Computed values

r2SCAN+rVV10 predicts that the reaction PH3(g) → PH2* + H* (dissociative adsorption) at the two atoms of one dimer (bare Si and bare Si) on otherwise H-terminated Si(001)-(2×1) (2.36 nm² cell) has a R(P-Si) in the transition-state geometry, new bond of 2.28 angstrom, a R(H-Si) in the transition-state geometry, new bond of 2.15 angstrom, a d(P–H) at the TS (bond cleaved) of 1.55 angstrom and a lower bound on the TS imaginary frequency of 858 cm-1.